Calculated properties

unsupported (110) nanosheet comprising 4 cationic layers of t-HfO₂ (P42/nmc), indices defined for lattice constants 3.6, 3.6, 5.2 Å, nothing adsorbed, not allowed to lower its symmetry; HSE06 on r2SCAN+rVV10 geometries (remark: this method missed its lab check; keeps its phase only while its symmetry is held; the k-mesh can miss a band edge); ionisation energy (from the bulk band edge, mean of both faces): 9.09 eV
m-ZrO₂ (100) slab in vacuum (P21/c, 6 cation layers), adsorbate density 4 H₂O/28 Å² on each face; r2SCAN+rVV10 (remark: the same calculation in HSE06 missed its lab check; some molecules are loosely bound and turn easily; sensitive to the arrangement of H; the k-mesh can miss a band edge); ionisation energy (from the bulk band edge, face with the higher vacuum level): 7.77 eV; ionisation energy (from the bulk band edge, face with the lower vacuum level): 7.68 eV